First-principles data

r²SCAN+rVV10 gives InMe2Cl adsorbed on α-cristobalite SiO2(101) with 4.9 single silanols per nm² (molecular adsorbate, areal density 0.61 nm⁻²) a net QTAIM charge of the adsorbate of 0.03 e and a ΔE_vac on adsorption of -0.03 eV.
HISS predicts that interstitial molecular N2 in amorphous InGaZnO4 quenched at 3 K/ps (EF at the CBM, relative to N2 gas) (remark: a learned potential made the glass; not checked against measurements; without dispersion) has a standard deviation of the defect formation energy over void-adjacent sites (q = 0) of 0.29 eV.
ωB97M-V//r²SCAN+rVV10 gives RuO4 on clean Cu2O(111) (molecular adsorbate, areal density 0.81 nm⁻²) (remark: not checked against measurements; partly dissociated, with a bond stretched by over 18%; a bond of the surface opens) an adsorption energy, negative when adsorption is favourable of -1.85 eV.
scalar-relativistic r²SCAN predicts that an isolated Li⁰–Mg⁰ atom pair (energies in the center-of-mass system, collision at zero impact parameter, lowest state found) (remark: not checked against measurements) has a distance of closest approach r0 at E = 1000 eV of 0.1891 angstrom and a distance of closest approach r0 at E = 3000 eV of 0.0979 angstrom.
harmonic transition-state theory on RPBE//rev-vdW-DF2 predicts that dissociation of H from adsorbed SiH3OC(CH3)(CHC(CH3)(O)), leaving SiH2OC(CH3)(CHC(CH3)(O))* with H* also adsorbed, at Mo(321) (remark: a lower, chelated state may have been missed; it probably has a faster way to split) has a lg(k_fwd/s⁻¹) at 200 °C of 6.0, a lg(k_fwd/s⁻¹) at 300 °C of 7.2 and a lg(k_fwd/s⁻¹) at 400 °C of 8.1.
r²SCAN+rVV10 gives the reaction O-H* + MoO2(acac)2 → O-MoO(OH)(acac)2* (MoO2(acac)2 = bis(acetylacetonato)dioxomolybdenum) on amorphous WO3 with 4.1 OH per nm² (a model of tungsten's native oxide) (1.46 nm² cell) (remark: one patch of a glass that a learned potential made) a H–O bond length of the newly formed bond in the product of 0.99 angstrom and a Mo–O bond length of the newly formed bond in the product of 2.19 angstrom.
rev-vdW-DF2 gives the SiH2Cl adsorbate on a NiSi(111) slab with Ni/Si termination and 1.9 preadsorbed C5H5 per nm² (A = 1.54 nm²) (remark: this method missed its lab check on clean surfaces; the clean surface's cell may differ in width) an adsorption energy difference from the bare surface (positive if weaker) of -0.07 eV.
transition-state theory on optB88-vdW//r²SCAN+rVV10 gives H2O adsorbed on a full inhibitor layer of butylamine (bound by BuNH2 + OH* → C4H10N* + H2O; 4.2 per nm²) on OH-terminated amorphous HfO2 (6.7 OH nm⁻²) (supercell area of 1.19 nm²) (remark: r2SCAN+rVV10 missed its lab check on layers' densities and losses; one patch of a glass that a learned potential made) an Arrhenius activation energy for molecular desorption (250 °C) of 0.74 eV, a decadic logarithm of the molecular desorption rate constant in s⁻¹ at 150 °C of 8.2, a decadic logarithm of the molecular desorption rate constant in s⁻¹ at 250 °C of 9.8, a decadic logarithm of the molecular desorption rate constant in s⁻¹ at 350 °C of 11.0 and a decadic logarithm of the molecular desorption rate constant in s⁻¹ at 450 °C of 11.8.
HSE06 gives interstitial H (H_i) in Al7BN8 (No. 8) (ordered alloy) a r_min(H–N), charge state q = +1 of 1.01 angstrom and a r_min(H–Al), charge state q = -1 of 1.87 angstrom.
B2GP-PLYP-D3(BJ)//ωB97X-D3(BJ) predicts that the gas-phase dissociative ionization e⁻ + CoF2 → CoF⁺ + F + 2 e⁻ (remark: not checked against measurements) has a minimum energy thermochemically required for the reaction at 0 K of 13.98 eV.
B3LYP-D4/C-PCM gives the third transition state in the aqueous cleavage of the Si-N bond of Si(NH2)2F-NHSiH3 (a cluster model of silicon nitride) by HF (3 further explicit waters, etchant at 1 mol/L, associative path; at this point: 3 H transfers) a Si–N distance to the leaving group of 1.773 angstrom and an imaginary frequency magnitude of 1014 cm-1.
scalar-relativistic LDA predicts that an isolated Al⁰–Os⁰ atom pair (energies in the center-of-mass system, collision at zero impact parameter, lowest state found) (remark: not checked against measurements) has a distance of closest approach r0 at E = 300 eV of 0.785 angstrom, a distance of closest approach r0 at E = 1000 eV of 0.556 angstrom and a distance of closest approach r0 at E = 3000 eV of 0.3877 angstrom.
r2SCAN gives a Ga atom (bonded to 5 O; 3.12 Å from the defect) at an O vacancy (charge +2; the missing O was bonded to 3 In and 1 Ga; nearest metals In at 2.2 Å, Ga at 2.3 Å, In at 2.3 Å, In at 2.8 Å and Ga at 3.1 Å) in amorphous InGaO_x (In/Ga = 3/1) (remark: such values missed their lab check; a learned potential made the glass) a ⁷¹Ga quadrupole coupling C_Q (eQV_zz/h) of 15.3 MHz and a η (EFG) of 0.79.
RPBE//r²SCAN+rVV10 predicts that a neutral Sn atom on Ga's site in clean GaN(10-10) (1.32 nm² cell) (remark: r2SCAN+rVV10 missed its lab check; the reference has a trapped carrier, so it depends on that one's depth) has a total-energy difference E_surface layer − E_6th layer of -1.71 eV, an E_seg (layer 6 → layer 2), negative if favorable of -0.77 eV, a segregation energy from the sixth atomic layer to the third atomic layer, negative if favourable of -0.30 eV and an E(layer 4) − E(layer 6) of -0.26 eV.
CCSD(T)//ωB97X-D3(BJ) gives dissociative electron capture by gaseous PtOCl2 to give PtCl2⁻ and atomic oxygen (remark: not checked against measurements; a ground state's spin is unsure) a minimum energy thermochemically required for the reaction at 0 K of -1.10 eV.
DD-r²SCAN gives an O vacancy defect adjacent to a N-on-O substitution (VO–NO) in zinc(II) oxide (most stable configuration of each charge state) (remark: not checked against measurements) a minimum eigenvalue of the elastic dipole tensor P(q = -1), electron chemical potential at the VBM (positive for a defect that expands the host) of -8.3 eV, an intermediate principal double-force moment of the defect (elastic dipole, positive = expansive), charge -1, Fermi level at the top of the valence band of -7.7 eV and a largest eigenvalue of the defect force-dipole tensor at charge -1, with the Fermi level at the valence band edge (positive when the defect expands the lattice) of -6.0 eV.
HSE06-D3(BJ)//r²SCAN+rVV10 with a ωB97M-V cluster correction predicts that the etch step H(g) → H (on its neighbour Ge), with the surface's Si-Ge parted (the first reaction of H• near the Si-Ge back bond of (*Ge)2(*GeH)SiH; Ge in place of three of the site's Si neighbours) on Si(100)-(2×1) slab fully H-capped at the dimers, one H per dimer atom (cell area 1.18 nm²) (remark: not checked against measurements) has an E(product) − E(separated reactants) of -0.81 eV.
RPBE predicts that 3-atom Ag nucleus on a Co(0001) substrate (most favorable lying-down configuration) has a min. d(Ag–Ag), intracluster of 2.92 angstrom, a min. distance to a surface cobalt atom of 2.63 angstrom, a cluster charge by Bader (QTAIM) partitioning of -0.08 e, a sum of the Hirshfeld spin moments of the cluster atoms of 0.0 μ_B and an adhesion energy relative to the free cluster frozen in its supported geometry (positive = bound) of 3.92 eV.
ωB97M-V//ωB97X-D3(BJ) predicts that the gas-phase dissociation AsS2⁺ (rearranged) → AsS⁺ + S (remark: not checked against measurements) has a ΔE of dissociation at 0 K of 2.66 eV.
binary-encounter-Bethe (BEB) theory on Hartree-Fock orbitals with an ωB97M-V threshold gives gaseous AlMe(NiPr2) (name: (diisopropylamido)(methyl)aluminium) (remark: not checked against measurements) a Maxwellian electron-impact ionization rate coefficient at Te = 2 eV of 1.2e-15 m³/s, a Maxwellian electron-impact ionization rate coefficient at Te = 3 eV of 6.6e-15 m³/s, a Maxwellian electron-impact ionization rate coefficient at Te = 5 eV of 3.6e-14 m³/s and a Maxwellian electron-impact ionization rate coefficient at Te = 10 eV of 1.7e-13 m³/s.
PBE0-D3(BJ) predicts that the gas-phase reaction Al(Me-amd)(CH3)2 → Al(CH3)3 + CH3NCNCH3 (Me-amd: N,N'-dimethylacetamidinate) (remark: a bond opens before this saddle, over an unknown barrier) has an imaginary frequency of the transition state (magnitude) of 394 cm-1, a r‡(C–C), breaking bond of 2.177 angstrom, an Al–N distance in the transition state, breaking bond of 1.901 angstrom and a forming Al-C bond distance at the TS of 2.096 angstrom.
r2SCAN gives interstitial N (N_i) in 4H-silicon carbide (4H polytype, charge 0, Cs symmetry, local vibrational mode: the 2nd highest of 4, mostly of atoms other than the defect's N) a mode frequency (harmonic) of 1053 cm-1, a localised-mode wavenumber in the harmonic approximation for ¹⁵N rather than ¹⁴N on the defect's N site of 1053 cm-1 and a harmonic frequency with ¹³C replacing one ¹²C atom 1.38 Å from the defect's N of 1021 cm-1.
HSE06 gives interstitial H (H_i) in θ-aluminum oxide (lowest-energy structure on the migration pathway) (remark: not checked against measurements) a minimum eigenvalue of the elastic dipole tensor P(q = -1), electron chemical potential at the VBM (positive for a defect that expands the host) of 2.1 eV, an intermediate principal double-force moment of the defect (elastic dipole, positive = expansive), charge -1, Fermi level at the top of the valence band of 6.6 eV and a largest eigenvalue of the defect force-dipole tensor at charge -1, with the Fermi level at the valence band edge (positive when the defect expands the lattice) of 12.4 eV.
PBEsol predicts that PdAl2 (No. 225) (r2SCAN-optimized geometry) has an average Fermi velocity of 11.2 ×10⁵ m/s.
HSE06 on r²SCAN geometries gives a Zn atom (bonded to 4 O at 1.93 to 2.14 Å) in amorphous oxide with a metal composition of In:Ga:Zn = 5:1:6 (quenched structure 3, no defects) (remark: such values missed their lab check; a learned potential made the glass) a ⁶⁷Zn C_Q of -17.8 MHz.
ωB97M-V/C-PCM//B3LYP-D4 predicts that the aqueous cleavage of the Zr-N bond of Zr(OH)3-NHZr(OH)3 (a cluster model of the oxidised surface of a nitride of Zr) by HF2⁻ (3 further explicit waters, etchant at 1 mol/L, a path on which the metal first binds the new group) (remark: this method missed its lab check; rough, as its top isn't a saddle; the metal has fewer neighbors than in many solids, so may react far more easily than its film; the metal may hold too few waters; ωB97M-V's barriers on metals are below measured ones; forms with a further bridge, which can be much lower, were left out) has a Gibbs free energy barrier at 25 °C (largest rise from the reactants or any preceding minimum) of 90.6 kJ/mol and a log10 of the per-bond transition state theory rate in s⁻¹ at 25 °C in 1 M etchant of -3.1.
binary-encounter-Bethe (BEB) theory on Hartree-Fock orbitals with an ωB97M-V threshold gives gaseous Si(NH2)4 (name: tetraaminosilane) (remark: not checked against measurements) a total electron-impact ionization cross section at 70 eV of 13.3 Å², a total electron-impact ionization cross section at 100 eV of 13.1 Å², a total electron-impact ionization cross section at 200 eV of 10.5 Å², a total electron-impact ionization cross section at 500 eV of 6.20 Å² and a total electron-impact ionization cross section at 1000 eV of 3.77 Å².
one-shot HSE06 on r²SCAN+rVV10 orbitals and geometries predicts that an unsupported (101) nanosheet comprising 5 cationic layers of orthorhombic Pbcn-ZrO2 (5.0 x 5.6 x 5.2 Å reference cell for hkl, uncovered surfaces) (remark: not checked against measurements; the Pbcn crystal isn't quite a minimum; the film left that phase as it relaxed, and what it became depends on the search) has a surface excess energy per unit area relative to the parent crystal, averaged over both sides of 1.502 J m-2 and a ΔE_tot w.r.t. the bulk P21/c phase of 868.7 meV per cation.
transition-state theory on r²SCAN+rVV10 (no better than guessing on published processes) predicts that the initial uptake of (2,4-dimethylpentadienyl)(ethylcyclopentadienyl)ruthenium after the inhibitor trimethoxy(propyl)silane (100 Pa; a full layer wherever it stays) on adsorbate-free TiN(100) versus a-Si3N4 with coverages of 4.3 NH2 nm⁻² and 4.3 NH nm⁻² (10 Pa precursor partial pressure) (remark: this method missed its lab check on sticking probabilities; first steps on ideal surfaces, not a film's selectivity; one patch of a glass that a learned potential made; the limits are for a further step that takes 1 s or no time; the slab has a lower form; this approach missed its lab check on selectivity) has a lower limit of log10 of the uptake rate on TiN(100) over that on Si3N4 at 150 °C of -26.5, a lower limit of log10 of the uptake rate on TiN(100) over that on Si3N4 at 250 °C of 7.8, a lower limit of log10 of the uptake rate on TiN(100) over that on Si3N4 at 350 °C of 3.8, an upper-bound log10 uptake-rate ratio TiN(100)/Si3N4 at 150 °C of -18.8, an upper-bound log10 uptake-rate ratio TiN(100)/Si3N4 at 250 °C of 10.3 and an upper-bound log10 uptake-rate ratio TiN(100)/Si3N4 at 350 °C of 7.6.
RPBE predicts that interstitial N (N_i) in ruthenium metal (lowest-energy structure on the migration pathway) (remark: a rival form or path lies close; the same calculation in PBEsol missed its lab check) has a relaxation volume of 8.2 Å3.
ωB97M-V//ωB97X-D3(BJ) gives gaseous BCl3(NH3) (name: amminetrichloroboron) (remark: not checked against measurements; the ion is at best metastable; a dipole-bound anion wouldn't show in this basis) an adiabatic EA with the anion optimized to a complex of weakly interacting fragments of -0.32 eV.
HISS gives N on O's site with added H near the interface of amorphous HfO2 on amorphous InGaZn4O7 (0.5 Å into the amorphous InGaZn4O7 from interface 1) (remark: one site in one model; its depth differs with its charge; the passivant doesn't stay bonded at the defect; not checked against measurements) a hydrogen binding energy (positive when bound, relative to the free atom) for a charge-conserving reaction at q = +2 of 4.23 eV.